[HSE06] AlN, Si–N complex (Si_{Al}–N_{i}), charge -1, spin 1/2, about C1 symmetry, nucleus: Al with 4 N at 1.86 to 1.90 Å, 4.98 Å from the atom with the most spin (remark: this charge is never the stable one; the isotropic part lacks core polarization): isotropic ²⁷Al HFCC = 25.4 MHz, b(²⁷Al) = (A_∥ − A_iso)/2 = 1.05 MHz
[r2SCAN on HSE06 geometries] α-Al2O3 (R-3c), C on O's site next to Mg on Al's site, charge -1, spin 1, about C1 symmetry, nucleus: Al with 5 O at 1.85 to 2.00 Å and 1 C at 1.93 Å, 1.93 Å from the atom with the most spin (remark: the isotropic part lacks core polarization): isotropic ²⁷Al HFCC = 20.1 MHz, b(²⁷Al) = (A_∥ − A_iso)/2 = 4.82 MHz
[PBEsol on HSE06 geometries] MgO, Al–N complex (Al_{Mg}–N_{O}), charge +1, spin 1/2, about C2v symmetry, nucleus: Al with 5 O at 1.95 to 1.99 Å and 1 N at 1.98 Å, part of the defect, 1.98 Å from the atom with the most spin (remark: the isotropic part lacks core polarization): isotropic ²⁷Al HFCC = -24.2 MHz, b(²⁷Al) = (A_∥ − A_iso)/2 = 0.58 MHz
[r2SCAN on HSE06 geometries] monoclinic ZrO2, Al–Hf complex (Al_{Zr}–Hf_{Zr}), charge 0, spin 1/2, about C1 symmetry, nucleus: Al with 6 O at 1.85 to 2.11 Å, part of the defect, 2.11 Å from the atom with the most spin (remark: a lower, rearranged state exists; the isotropic part lacks core polarization): isotropic ²⁷Al HFCC = -15.4 MHz, b(²⁷Al) = (A_∥ − A_iso)/2 = 0.69 MHz
[DD-PBE0 on HSE06 geometries] HfZrO4 (Pc), Al–F complex (Al_{Zr}–F_{O}), polar orthorhombic phase, Hf and Zr in alternate (001) planes, charge -1, spin 1/2, on the O site with 1 Hf and 2 Zr at a mean 2.11 Å, about C1 symmetry, nucleus: Al with 5 O at 1.90 to 1.98 Å and 1 F at 1.93 Å, part of the defect, 3.95 Å from the atom with the most spin (remark: the isotropic part lacks core polarization): isotropic ²⁷Al HFCC = -0.56 MHz, b(²⁷Al) = (A_∥ − A_iso)/2 = -0.27 MHz